Relaxed structures from a DFT study of CH2CH2OH adsorbed on Ir(111) precovered with 2.5 Me-amd per nm²

They can include metastable forms and reference structures, such as a clean host or a free molecule. Learned potentials proposed many of the starting structures, and made any amorphous part.

A slab (C18H41Ir150N8O), relaxed in rev-vdW-DF2 with the first 100 atoms held:
218
Lattice="13.643 0 0 -6.8215 11.8152 0 0 0 30" pbc="T T F"
Ir 1.364 0.788 6
Ir 4.093 0.788 6
Ir 6.821 0.788 6
Ir 9.55 0.788 6
Ir 12.279 0.788 6
Ir 0 3.151 6
Ir 2.729 3.151 6
Ir 5.457 3.151 6
Ir 8.186 3.151 6
Ir 10.914 3.151 6
Ir -1.364 5.514 6
Ir 1.364 5.514 6
Ir 4.093 5.514 6
Ir 6.822 5.514 6
Ir 9.55 5.514 6
Ir -2.729 7.877 6
Ir 0 7.877 6
Ir 2.729 7.877 6
Ir 5.457 7.877 6
Ir 8.186 7.877 6
Ir -4.093 10.24 6
Ir -1.364 10.24 6
Ir 1.364 10.24 6
Ir 4.093 10.24 6
Ir 6.822 10.24 6
Ir 0 0 8.228
Ir 2.729 0 8.228
Ir 5.457 0 8.228
Ir 8.186 0 8.228
Ir 10.914 0 8.228
Ir -1.364 2.363 8.228
Ir 1.364 2.363 8.228
Ir 4.093 2.363 8.228
Ir 6.822 2.363 8.228
Ir 9.55 2.363 8.228
Ir -2.729 4.726 8.228
Ir 0 4.726 8.228
Ir 2.729 4.726 8.228
Ir 5.457 4.726 8.228
Ir 8.186 4.726 8.228
Ir -4.093 7.089 8.228
Ir -1.364 7.089 8.228
Ir 1.364 7.089 8.228
Ir 4.093 7.089 8.228
Ir 6.821 7.089 8.228
Ir -5.457 9.452 8.228
Ir -2.729 9.452 8.228
Ir 0 9.452 8.228
Ir 2.729 9.452 8.228
Ir 5.457 9.452 8.228
Ir 0 1.575 10.456
Ir 2.729 1.575 10.456
Ir 5.457 1.575 10.456
Ir 8.186 1.575 10.456
Ir 10.914 1.575 10.456
Ir -1.364 3.938 10.456
Ir 1.364 3.938 10.456
Ir 4.093 3.938 10.456
Ir 6.822 3.938 10.456
Ir 9.55 3.938 10.456
Ir -2.729 6.301 10.456
Ir 0 6.301 10.456
Ir 2.729 6.301 10.456
Ir 5.457 6.301 10.456
Ir 8.186 6.301 10.456
Ir -4.093 8.665 10.456
Ir -1.364 8.665 10.456
Ir 1.364 8.665 10.456
Ir 4.093 8.665 10.456
Ir 6.821 8.665 10.456
Ir -5.457 11.027 10.456
Ir -2.729 11.027 10.456
Ir 0 11.027 10.456
Ir 2.729 11.027 10.456
Ir 5.457 11.027 10.456
Ir 1.364 0.788 12.684
Ir 4.093 0.788 12.684
Ir 6.821 0.788 12.684
Ir 9.55 0.788 12.684
Ir 12.279 0.788 12.684
Ir 0 3.151 12.684
Ir 2.729 3.151 12.684
Ir 5.457 3.151 12.684
Ir 8.186 3.151 12.684
Ir 10.914 3.151 12.684
Ir -1.364 5.514 12.684
Ir 1.364 5.514 12.684
Ir 4.093 5.514 12.684
Ir 6.822 5.514 12.684
Ir 9.55 5.514 12.684
Ir -2.729 7.877 12.684
Ir 0 7.877 12.684
Ir 2.729 7.877 12.684
Ir 5.457 7.877 12.684
Ir 8.186 7.877 12.684
Ir -4.093 10.24 12.684
Ir -1.364 10.24 12.684
Ir 1.364 10.24 12.684
Ir 4.093 10.24 12.684
Ir 6.822 10.24 12.684
Ir 2.735 0.018 14.911
Ir -1.36 2.373 14.893
Ir 1.382 2.353 14.914
Ir 4.092 2.361 14.906
Ir 6.827 2.36 14.879
Ir 9.553 2.373 14.893
Ir -0.01 4.745 14.947
Ir 2.74 4.716 14.91
Ir 5.444 4.715 14.915
Ir 8.189 4.722 14.895
Ir 10.91 4.719 14.909
Ir -4.094 7.091 14.875
Ir -1.359 7.087 14.923
Ir 4.093 7.088 14.873
Ir 6.821 7.102 14.906
Ir -2.713 9.443 14.916
Ir 2.717 9.445 14.905
Ir 8.174 9.444 14.908
Ir 5.462 9.457 14.91
Ir -1.35 11.802 14.91
Ir 1.354 11.803 14.903
Ir 4.111 11.807 14.898
Ir 6.811 11.806 14.91
Ir 1.343 7.104 14.953
Ir -0.014 9.441 14.965
Ir 5.485 1.576 17.046
Ir 4.097 8.636 17.041
Ir -5.426 11.031 17.049
Ir 2.767 11.064 17.035
Ir -0.006 1.581 17.063
Ir 8.185 1.583 17.057
Ir 10.914 1.576 17.052
Ir -1.369 3.94 17.105
Ir 1.349 3.936 17.051
Ir 6.826 3.925 17.058
Ir -2.784 6.291 17.051
Ir 2.754 6.301 17.052
Ir 5.452 6.309 17.054
Ir 8.186 6.291 17.051
Ir -4.104 8.653 17.057
Ir -2.735 11.03 17.057
Ir 2.728 1.581 17.203
Ir 4.092 3.94 17.202
Ir 9.517 3.929 17.214
Ir 0.016 6.307 17.2
Ir -1.405 8.628 17.201
Ir 1.425 8.719 17.199
Ir 6.827 8.671 17.199
Ir 0.016 11.043 17.188
Ir 5.474 11.029 17.201
N -1.431 8.342 19.249
N 1.583 9.089 19.242
N 0.22 10.991 19.237
N 2.819 1.754 19.26
H 11.741 2.747 19.276
N 4.035 3.757 19.257
C 9.507 3.903 19.334
N -0.066 6.437 19.253
N 6.736 8.814 19.255
N 5.568 10.843 19.265
H 1.395 0.236 19.422
O -1.667 3.692 19.433
H 1.534 5.101 19.423
H 4.806 5.69 19.44
H 7.38 6.834 19.418
H -2.416 10.172 19.445
H 10.965 0.532 19.486
H 5.53 0.594 19.487
H 2.625 7.295 19.474
H 9.269 2.88 19.676
H 8.694 4.561 19.686
H -2.673 5.443 19.732
C 3.507 2.708 19.899
C -0.829 7.333 19.89
C 6.241 9.874 19.9
C 1.073 10.166 19.854
C 6.436 0.256 20.013
C 10.8 4.376 19.953
C 4.725 4.775 20.047
C 7.318 7.734 20.049
C 2.528 8.261 19.987
H 3.54 8.716 20.008
C -2.26 9.254 20.03
C 11.778 0.078 20.074
C 2.124 0.75 20.065
H 7.108 1.132 20.095
C 0.721 5.492 20.054
H -3.262 8.824 20.223
H 12.504 0.875 20.331
H 5.756 4.462 20.303
H 0.116 4.631 20.378
H 8.347 7.97 20.381
H -4.006 11.795 20.457
H 1.577 1.209 20.907
H 1.179 5.978 20.93
H 6.697 7.493 20.929
H 4.177 5.024 20.971
H 2.188 8.072 21.02
H -1.791 9.53 20.99
H 4.518 11.497 21.005
H -0.678 11.738 21.024
H 10.807 4.227 21.052
C 1.5 10.496 21.27
C 3.714 2.591 21.395
C -1.048 7.185 21.382
C 6.476 9.993 21.393
H 1.519 11.582 21.419
H 2.505 10.116 21.477
H -2.089 7.416 21.642
H 3.64 1.55 21.725
H 4.706 2.963 21.677
H -0.841 6.163 21.714
H 7.418 9.511 21.675
H 6.533 11.044 21.698
H 2.966 3.176 21.957
H -0.403 7.868 21.959
H 5.67 9.516 21.977
H 0.817 10.069 22.023

A slab (C18H41Ir150N8O), relaxed in rev-vdW-DF2 with the first 100 atoms held:
218
Lattice="13.643 0 0 -6.8215 11.8152 0 0 0 30" pbc="T T F"
Ir 1.364 0.788 6
Ir 4.093 0.788 6
Ir 6.821 0.788 6
Ir 9.55 0.788 6
Ir 12.279 0.788 6
Ir 0 3.151 6
Ir 2.729 3.151 6
Ir 5.457 3.151 6
Ir 8.186 3.151 6
Ir 10.914 3.151 6
Ir -1.364 5.514 6
Ir 1.364 5.514 6
Ir 4.093 5.514 6
Ir 6.822 5.514 6
Ir 9.55 5.514 6
Ir -2.729 7.877 6
Ir 0 7.877 6
Ir 2.729 7.877 6
Ir 5.457 7.877 6
Ir 8.186 7.877 6
Ir -4.093 10.24 6
Ir -1.364 10.24 6
Ir 1.364 10.24 6
Ir 4.093 10.24 6
Ir 6.822 10.24 6
Ir 0 0 8.228
Ir 2.729 0 8.228
Ir 5.457 0 8.228
Ir 8.186 0 8.228
Ir 10.914 0 8.228
Ir -1.364 2.363 8.228
Ir 1.364 2.363 8.228
Ir 4.093 2.363 8.228
Ir 6.822 2.363 8.228
Ir 9.55 2.363 8.228
Ir -2.729 4.726 8.228
Ir 0 4.726 8.228
Ir 2.729 4.726 8.228
Ir 5.457 4.726 8.228
Ir 8.186 4.726 8.228
Ir -4.093 7.089 8.228
Ir -1.364 7.089 8.228
Ir 1.364 7.089 8.228
Ir 4.093 7.089 8.228
Ir 6.821 7.089 8.228
Ir -5.457 9.452 8.228
Ir -2.729 9.452 8.228
Ir 0 9.452 8.228
Ir 2.729 9.452 8.228
Ir 5.457 9.452 8.228
Ir 0 1.575 10.456
Ir 2.729 1.575 10.456
Ir 5.457 1.575 10.456
Ir 8.186 1.575 10.456
Ir 10.914 1.575 10.456
Ir -1.364 3.938 10.456
Ir 1.364 3.938 10.456
Ir 4.093 3.938 10.456
Ir 6.822 3.938 10.456
Ir 9.55 3.938 10.456
Ir -2.729 6.301 10.456
Ir 0 6.301 10.456
Ir 2.729 6.301 10.456
Ir 5.457 6.301 10.456
Ir 8.186 6.301 10.456
Ir -4.093 8.665 10.456
Ir -1.364 8.665 10.456
Ir 1.364 8.665 10.456
Ir 4.093 8.665 10.456
Ir 6.821 8.665 10.456
Ir -5.457 11.027 10.456
Ir -2.729 11.027 10.456
Ir 0 11.027 10.456
Ir 2.729 11.027 10.456
Ir 5.457 11.027 10.456
Ir 1.364 0.788 12.684
Ir 4.093 0.788 12.684
Ir 6.821 0.788 12.684
Ir 9.55 0.788 12.684
Ir 12.279 0.788 12.684
Ir 0 3.151 12.684
Ir 2.729 3.151 12.684
Ir 5.457 3.151 12.684
Ir 8.186 3.151 12.684
Ir 10.914 3.151 12.684
Ir -1.364 5.514 12.684
Ir 1.364 5.514 12.684
Ir 4.093 5.514 12.684
Ir 6.822 5.514 12.684
Ir 9.55 5.514 12.684
Ir -2.729 7.877 12.684
Ir 0 7.877 12.684
Ir 2.729 7.877 12.684
Ir 5.457 7.877 12.684
Ir 8.186 7.877 12.684
Ir -4.093 10.24 12.684
Ir -1.364 10.24 12.684
Ir 1.364 10.24 12.684
Ir 4.093 10.24 12.684
Ir 6.822 10.24 12.684
Ir 5.456 0.022 14.907
Ir 8.19 0 14.879
Ir 9.57 2.348 14.908
Ir 12.264 2.347 14.907
Ir 1.361 2.361 14.876
Ir 4.098 2.367 14.907
Ir 6.809 2.357 14.908
Ir -2.726 4.726 14.881
Ir 0.006 4.747 14.909
Ir 2.745 4.72 14.913
Ir 5.443 4.729 14.943
Ir 8.184 4.729 14.89
Ir -4.102 7.108 14.935
Ir -1.347 7.084 14.912
Ir 1.368 7.085 14.913
Ir 4.105 7.079 14.893
Ir 6.819 7.082 14.917
Ir -2.741 9.444 14.907
Ir 0.017 9.44 14.907
Ir 2.718 9.433 14.914
Ir -5.457 9.455 14.922
Ir 5.459 9.466 14.914
Ir -4.106 11.805 14.901
Ir 4.099 11.809 14.907
Ir 6.815 11.793 14.949
Ir 2.706 1.571 17.042
Ir 6.861 3.923 17.047
Ir -1.376 8.684 17.047
Ir -2.696 11.05 17.047
Ir 2.696 11.02 17.045
Ir 0.022 1.616 17.054
Ir 8.196 1.568 17.057
Ir -1.367 3.938 17.058
Ir 1.355 3.921 17.053
Ir 9.558 3.946 17.062
Ir -2.728 6.282 17.053
Ir 2.755 6.294 17.051
Ir 8.19 6.3 17.107
Ir 4.088 8.645 17.06
Ir 6.796 8.659 17.052
Ir 0.005 11.027 17.052
Ir 5.48 1.578 17.196
Ir 10.912 1.577 17.194
Ir 4.084 3.917 17.201
Ir -0.008 6.302 17.194
Ir 5.466 6.316 17.216
Ir -4.077 8.699 17.192
Ir 1.349 8.659 17.203
Ir -5.43 11.037 17.185
Ir 5.435 11.03 17.187
N -4.057 8.936 19.247
N -5.162 10.999 19.237
N 5.213 11.108 19.239
N 11.002 1.391 19.255
N 5.428 1.771 19.255
N 3.995 3.62 19.251
H 8.727 5.225 19.317
C 5.719 6.357 19.328
N 0.061 6.46 19.254
N 1.242 8.485 19.26
H 7.101 0.539 19.433
H 0.458 0.885 19.44
H -1.291 4.876 19.39
H 2.798 5.327 19.444
O 8.107 5.988 19.411
H -3.22 7.034 19.444
H 6.451 9.443 19.433
H 2.056 10.404 19.418
H 10.459 3.389 19.465
H 6.707 4.427 19.509
H 5.926 7.388 19.645
H 4.768 6.061 19.787
C 11.399 0.279 19.883
C 4.617 2.62 19.892
C 6.817 5.475 19.86
C 0.699 7.443 19.901
C -4.447 10.057 19.865
C 1.264 0.374 19.986
C 6.243 0.85 20.045
C 3.014 4.402 20
C -3.28 7.969 20.018
C 5.66 9.95 20.004
H 2.101 1.094 20.071
C 10.439 2.468 20.064
H 2.056 3.851 20.085
C -0.624 5.445 20.054
H 4.841 9.221 20.148
C 1.812 9.556 20.075
H -2.239 8.319 20.169
H 9.38 2.273 20.326
H -1.14 11.747 20.309
H 0.079 4.72 20.503
H 2.747 9.237 20.569
H 1.103 9.911 20.845
H -1.239 5.894 20.854
H 0.89 0.125 20.994
H 6.634 1.323 20.961
H 11.02 2.64 20.986
H 3.369 4.675 21.008
H 6.848 5.482 20.97
H -3.749 7.745 20.991
H 6.079 10.229 20.985
C -4.034 10.271 21.307
C 11.103 0.134 21.362
C 4.374 2.444 21.378
C 0.815 7.376 21.41
H -3.035 9.855 21.485
H 10.162 0.635 21.619
H 3.31 2.58 21.611
H 4.186 10.896 21.646
H -4 11.335 21.558
H 4.662 1.444 21.715
H 1.762 7.81 21.749
H 0.77 6.343 21.767
H -0.001 7.937 21.899
H 11.899 0.58 21.983
H 4.939 3.182 21.972
H -4.729 9.777 22.007

A slab (C18H41Ir150N8O), relaxed in rev-vdW-DF2 with the first 100 atoms held:
218
Lattice="13.643 0 0 -6.8215 11.8152 0 0 0 30" pbc="T T F"
Ir 1.364 0.788 6
Ir 4.093 0.788 6
Ir 6.821 0.788 6
Ir 9.55 0.788 6
Ir 12.279 0.788 6
Ir 0 3.151 6
Ir 2.729 3.151 6
Ir 5.457 3.151 6
Ir 8.186 3.151 6
Ir 10.914 3.151 6
Ir -1.364 5.514 6
Ir 1.364 5.514 6
Ir 4.093 5.514 6
Ir 6.822 5.514 6
Ir 9.55 5.514 6
Ir -2.729 7.877 6
Ir 0 7.877 6
Ir 2.729 7.877 6
Ir 5.457 7.877 6
Ir 8.186 7.877 6
Ir -4.093 10.24 6
Ir -1.364 10.24 6
Ir 1.364 10.24 6
Ir 4.093 10.24 6
Ir 6.822 10.24 6
Ir 0 0 8.228
Ir 2.729 0 8.228
Ir 5.457 0 8.228
Ir 8.186 0 8.228
Ir 10.914 0 8.228
Ir -1.364 2.363 8.228
Ir 1.364 2.363 8.228
Ir 4.093 2.363 8.228
Ir 6.822 2.363 8.228
Ir 9.55 2.363 8.228
Ir -2.729 4.726 8.228
Ir 0 4.726 8.228
Ir 2.729 4.726 8.228
Ir 5.457 4.726 8.228
Ir 8.186 4.726 8.228
Ir -4.093 7.089 8.228
Ir -1.364 7.089 8.228
Ir 1.364 7.089 8.228
Ir 4.093 7.089 8.228
Ir 6.821 7.089 8.228
Ir -5.457 9.452 8.228
Ir -2.729 9.452 8.228
Ir 0 9.452 8.228
Ir 2.729 9.452 8.228
Ir 5.457 9.452 8.228
Ir 0 1.575 10.456
Ir 2.729 1.575 10.456
Ir 5.457 1.575 10.456
Ir 8.186 1.575 10.456
Ir 10.914 1.575 10.456
Ir -1.364 3.938 10.456
Ir 1.364 3.938 10.456
Ir 4.093 3.938 10.456
Ir 6.822 3.938 10.456
Ir 9.55 3.938 10.456
Ir -2.729 6.301 10.456
Ir 0 6.301 10.456
Ir 2.729 6.301 10.456
Ir 5.457 6.301 10.456
Ir 8.186 6.301 10.456
Ir -4.093 8.665 10.456
Ir -1.364 8.665 10.456
Ir 1.364 8.665 10.456
Ir 4.093 8.665 10.456
Ir 6.821 8.665 10.456
Ir -5.457 11.027 10.456
Ir -2.729 11.027 10.456
Ir 0 11.027 10.456
Ir 2.729 11.027 10.456
Ir 5.457 11.027 10.456
Ir 1.364 0.788 12.684
Ir 4.093 0.788 12.684
Ir 6.821 0.788 12.684
Ir 9.55 0.788 12.684
Ir 12.279 0.788 12.684
Ir 0 3.151 12.684
Ir 2.729 3.151 12.684
Ir 5.457 3.151 12.684
Ir 8.186 3.151 12.684
Ir 10.914 3.151 12.684
Ir -1.364 5.514 12.684
Ir 1.364 5.514 12.684
Ir 4.093 5.514 12.684
Ir 6.822 5.514 12.684
Ir 9.55 5.514 12.684
Ir -2.729 7.877 12.684
Ir 0 7.877 12.684
Ir 2.729 7.877 12.684
Ir 5.457 7.877 12.684
Ir 8.186 7.877 12.684
Ir -4.093 10.24 12.684
Ir -1.364 10.24 12.684
Ir 1.364 10.24 12.684
Ir 4.093 10.24 12.684
Ir 6.822 10.24 12.684
Ir 5.454 0.02 14.904
Ir 8.192 0.004 14.883
Ir 1.364 2.358 14.882
Ir 4.094 2.364 14.905
Ir 6.808 2.356 14.91
Ir 9.548 2.384 14.914
Ir 12.282 2.355 14.876
Ir 0.004 4.748 14.91
Ir 2.74 4.717 14.916
Ir 5.445 4.72 14.91
Ir 8.185 4.73 14.906
Ir 10.899 4.721 14.913
Ir -1.35 7.082 14.914
Ir 1.362 7.087 14.906
Ir 4.095 7.093 14.881
Ir 6.841 7.083 14.92
Ir 9.532 7.098 14.947
Ir -2.744 9.441 14.904
Ir 0.017 9.444 14.905
Ir 2.716 9.441 14.912
Ir 5.462 9.464 14.904
Ir 8.185 9.451 14.928
Ir -4.108 11.804 14.909
Ir 4.109 11.805 14.898
Ir 6.824 11.788 14.955
Ir 2.702 1.581 17.046
Ir 10.923 1.572 17.05
Ir 6.823 3.931 17.039
Ir -2.707 6.304 17.048
Ir 2.755 6.3 17.049
Ir -1.37 8.694 17.045
Ir 0.005 11.038 17.05
Ir -2.696 11.05 17.044
Ir -0.01 1.601 17.066
Ir 8.192 1.562 17.062
Ir -1.35 3.917 17.056
Ir 1.356 3.921 17.066
Ir 5.44 6.315 17.058
Ir 4.094 8.651 17.068
Ir 6.782 8.664 17.068
Ir 2.718 11.043 17.05
Ir 5.464 1.588 17.201
Ir 4.096 3.942 17.193
Ir 9.562 3.931 17.186
Ir -0.004 6.305 17.19
Ir 8.181 6.283 17.197
Ir -4.072 8.692 17.187
Ir 1.35 8.67 17.202
Ir -5.432 11.033 17.206
Ir 5.418 11.012 17.267
N 4.191 3.792 19.249
N 9.439 4.053 19.24
N 8.102 5.971 19.237
N 0.099 6.438 19.239
N 1.19 8.512 19.248
N -3.987 8.908 19.238
N 5.359 1.761 19.254
N -5.059 10.992 19.252
H 6.744 0.211 19.421
H 0.734 0.99 19.431
H -1.28 4.882 19.419
H 3.447 5.741 19.427
H -3.169 6.991 19.422
H 4.77 8.523 19.352
H 1.725 10.521 19.434
C 5.109 11.162 19.381
H 10.962 2.644 19.481
H 7.206 7.836 19.476
H 4.032 11.319 19.557
H 12.433 0.279 19.679
C 4.702 2.736 19.894
C 8.617 4.907 19.862
C 0.727 7.43 19.884
C -4.359 10.03 19.869
C 1.436 0.381 20.017
C 10.079 3.003 20.029
C 3.54 4.833 20.042
C -0.509 5.372 20.033
C 7.256 6.877 20.007
C -3.196 7.935 19.988
C 6.003 0.719 20.052
H 6.221 6.5 20.092
H -2.147 8.274 20.105
C 1.647 9.633 20.076
H 6.644 9.794 20.073
H 2.332 1.008 20.186
H 9.41 2.132 20.17
H 2.518 4.53 20.34
H 0.225 4.592 20.312
O 4.79 8.856 20.288
C 5.59 10.04 20.293
H -1.541 11.767 20.389
H 2.647 9.439 20.499
H 6.534 1.135 20.926
H 4.122 5.097 20.941
H -0.995 5.762 20.943
H 0.925 9.856 20.881
H 0.962 0.142 20.983
H 10.414 3.374 21.012
H 7.657 7.069 21.017
H -3.628 7.726 20.982
C 8.23 4.643 21.302
C -3.96 10.199 21.32
H 5.542 10.398 21.341
C 4.513 2.64 21.394
C 0.937 7.327 21.38
H 8.284 3.572 21.528
H 7.203 4.977 21.487
H -2.936 9.838 21.48
H -3.999 11.244 21.637
H 4.563 1.602 21.736
H 3.536 3.044 21.687
H 1 6.28 21.695
H 1.871 7.825 21.667
H 5.284 3.211 21.939
H 0.116 7.8 21.945
H 8.886 5.172 22.013
H -4.626 9.62 21.982

A slab (C18H41Ir150N8O), relaxed in rev-vdW-DF2 with the first 100 atoms held:
218
Lattice="13.643 0 0 -6.8215 11.8152 0 0 0 30" pbc="T T F"
Ir 1.364 0.788 6
Ir 4.093 0.788 6
Ir 6.821 0.788 6
Ir 9.55 0.788 6
Ir 12.279 0.788 6
Ir 0 3.151 6
Ir 2.729 3.151 6
Ir 5.457 3.151 6
Ir 8.186 3.151 6
Ir 10.914 3.151 6
Ir -1.364 5.514 6
Ir 1.364 5.514 6
Ir 4.093 5.514 6
Ir 6.822 5.514 6
Ir 9.55 5.514 6
Ir -2.729 7.877 6
Ir 0 7.877 6
Ir 2.729 7.877 6
Ir 5.457 7.877 6
Ir 8.186 7.877 6
Ir -4.093 10.24 6
Ir -1.364 10.24 6
Ir 1.364 10.24 6
Ir 4.093 10.24 6
Ir 6.822 10.24 6
Ir 0 0 8.228
Ir 2.729 0 8.228
Ir 5.457 0 8.228
Ir 8.186 0 8.228
Ir 10.914 0 8.228
Ir -1.364 2.363 8.228
Ir 1.364 2.363 8.228
Ir 4.093 2.363 8.228
Ir 6.822 2.363 8.228
Ir 9.55 2.363 8.228
Ir -2.729 4.726 8.228
Ir 0 4.726 8.228
Ir 2.729 4.726 8.228
Ir 5.457 4.726 8.228
Ir 8.186 4.726 8.228
Ir -4.093 7.089 8.228
Ir -1.364 7.089 8.228
Ir 1.364 7.089 8.228
Ir 4.093 7.089 8.228
Ir 6.821 7.089 8.228
Ir -5.457 9.452 8.228
Ir -2.729 9.452 8.228
Ir 0 9.452 8.228
Ir 2.729 9.452 8.228
Ir 5.457 9.452 8.228
Ir 0 1.575 10.456
Ir 2.729 1.575 10.456
Ir 5.457 1.575 10.456
Ir 8.186 1.575 10.456
Ir 10.914 1.575 10.456
Ir -1.364 3.938 10.456
Ir 1.364 3.938 10.456
Ir 4.093 3.938 10.456
Ir 6.822 3.938 10.456
Ir 9.55 3.938 10.456
Ir -2.729 6.301 10.456
Ir 0 6.301 10.456
Ir 2.729 6.301 10.456
Ir 5.457 6.301 10.456
Ir 8.186 6.301 10.456
Ir -4.093 8.665 10.456
Ir -1.364 8.665 10.456
Ir 1.364 8.665 10.456
Ir 4.093 8.665 10.456
Ir 6.821 8.665 10.456
Ir -5.457 11.027 10.456
Ir -2.729 11.027 10.456
Ir 0 11.027 10.456
Ir 2.729 11.027 10.456
Ir 5.457 11.027 10.456
Ir 1.364 0.788 12.684
Ir 4.093 0.788 12.684
Ir 6.821 0.788 12.684
Ir 9.55 0.788 12.684
Ir 12.279 0.788 12.684
Ir 0 3.151 12.684
Ir 2.729 3.151 12.684
Ir 5.457 3.151 12.684
Ir 8.186 3.151 12.684
Ir 10.914 3.151 12.684
Ir -1.364 5.514 12.684
Ir 1.364 5.514 12.684
Ir 4.093 5.514 12.684
Ir 6.822 5.514 12.684
Ir 9.55 5.514 12.684
Ir -2.729 7.877 12.684
Ir 0 7.877 12.684
Ir 2.729 7.877 12.684
Ir 5.457 7.877 12.684
Ir 8.186 7.877 12.684
Ir -4.093 10.24 12.684
Ir -1.364 10.24 12.684
Ir 1.364 10.24 12.684
Ir 4.093 10.24 12.684
Ir 6.822 10.24 12.684
Ir 0 0.013 14.899
Ir 2.725 0.004 14.878
Ir 5.459 0.014 14.91
Ir 8.187 0.018 14.915
Ir 10.923 0.004 14.882
Ir -1.346 2.379 14.946
Ir 4.103 2.355 14.913
Ir 6.825 2.359 14.914
Ir 9.54 2.353 14.919
Ir -2.713 4.714 14.917
Ir 0.006 4.718 14.909
Ir 2.712 4.716 14.915
Ir 5.457 4.724 14.876
Ir 8.194 4.737 14.907
Ir -1.363 7.087 14.873
Ir 1.373 7.109 14.906
Ir 4.096 7.11 14.906
Ir 6.839 7.077 14.911
Ir 9.547 7.084 14.912
Ir -5.443 9.443 14.912
Ir -2.74 9.443 14.904
Ir 0.016 9.45 14.909
Ir 5.44 9.443 14.915
Ir 2.728 9.455 14.909
Ir 1.345 2.38 14.954
Ir -2.696 6.307 17.05
Ir -0.008 6.348 17.04
Ir 2.743 6.284 17.048
Ir 6.808 8.685 17.043
Ir 2.732 1.56 17.054
Ir 10.914 1.572 17.07
Ir 4.111 3.948 17.056
Ir 9.549 3.936 17.052
Ir 6.809 3.964 17.054
Ir 5.45 6.278 17.056
Ir -1.369 8.658 17.054
Ir -5.445 11.018 17.053
Ir -2.734 11.03 17.057
Ir -0.01 11.001 17.05
Ir 5.443 11.02 17.064
Ir 2.743 11.062 17.059
Ir 5.454 1.562 17.198
Ir 8.169 1.563 17.204
Ir -1.356 3.955 17.192
Ir 1.365 3.952 17.194
Ir 8.179 6.311 17.192
Ir -4.105 8.655 17.203
Ir 1.367 8.668 17.197
Ir 4.091 8.651 17.195
Ir 0 1.497 17.26
N -1.159 4.233 19.236
N 1.182 4.255 19.233
N 8.263 6.449 19.249
N 3.9 8.596 19.239
N 1.564 8.739 19.248
N 5.614 1.501 19.253
N 7.955 1.526 19.258
N -4.227 8.487 19.256
H 4.836 11.547 19.314
C 0.273 1.16 19.36
H 3.534 1.672 19.402
H 10.014 1.781 19.425
H 7.658 4.457 19.431
H 5.855 7.894 19.424
H 0.858 0.231 19.498
H 3.243 3.998 19.461
H 10.423 3.997 19.468
H -0.486 8.412 19.48
H -2.874 10.061 19.453
H 0.909 1.999 19.682
C 0.009 4.474 19.842
C 6.784 1.424 19.897
C 8.744 7.521 19.892
C 2.743 8.794 19.881
C -2.384 4.484 19.99
C 2.407 4.461 20.004
C 7.659 5.376 20.038
H -2.622 5.566 20.025
C 5.11 8.412 20.045
C 0.341 8.883 20.034
C 4.39 1.432 20.05
C 9.175 1.465 20.058
H 12.024 1.928 20.085
H 2.652 5.537 20.102
C -3.648 9.564 20.056
H 0.072 9.949 20.174
O 5.174 11.659 20.241
C 12.705 1.083 20.279
H 6.606 5.594 20.299
H -4.403 10.327 20.326
H 9.404 0.441 20.4
H 5.537 9.379 20.361
H 4.215 0.419 20.456
H 9.132 2.141 20.931
H 4.404 2.156 20.883
H 4.91 7.784 20.931
H 2.344 4 21.005
H -2.331 4.081 21.016
H 8.232 5.173 20.959
H 0.421 8.39 21.016
H -3.172 9.182 20.976
H -0.588 1.169 21.327
C -0.003 5.029 21.251
C 6.787 1.203 21.395
H -0.845 5.719 21.381
C 8.492 7.666 21.379
C 2.786 9.122 21.36
H 0.917 5.582 21.465
H 8.352 8.721 21.642
H 3.714 9.652 21.599
H 1.949 9.775 21.634
H 7.668 0.632 21.708
H 5.898 0.652 21.717
H 7.589 7.126 21.679
H 6.802 2.163 21.94
H -0.104 4.229 22.004
H 9.334 7.279 21.979
H 2.728 8.218 21.989
